First-principles data

Within hybrid DFT (HSE06), Ti$_{3}$Ru$_{2}$Ir in P4/mmm is found to have a calculated band gap of 0.0 eV.
RuRh$_{2}$Al$_{3}$ in P4/mmm was studied in MS1, where its formation energy equals -1.1 eV/atom.
Na$_{2}$MgCl$_{4}$ in Cmmm was studied in B3LYP, where its calculated band gap equals 7.0 eV.
Zr$_{6}$C$_{2}$N in P$\bar{3}$1m was studied in MACE-MPA-0 (machine-learned potential), where its lowest optical phonon at the zone centre (negative if imaginary) equals 129.0 cm⁻¹.
ScGa$_{3}$Se$_{4}$Te$_{2}$ in C2 was studied in rev-vdW-DF2, where its formation energy equals -0.6 eV/atom.
NbRh2Al3 in P4/mmm (-1% biaxial strain in the (001) plane) was studied in hybrid DFT (HSE06) (remark: without LO-TO splitting), where its highest zone-center phonon equals 417 cm-1.
Within PET-OMat-S (machine-learned potential), RbBiS$_{2}$ in R$\bar{3}$m is found to have a formation energy of -0.8 eV/atom.
Ca$_{4}$Zn$_{4}$S$_{5}$Se$_{3}$ in P3m1 was studied in DFT (PBEsol), where its hole mass (harmonic mean over directions) equals 0.500 m_e.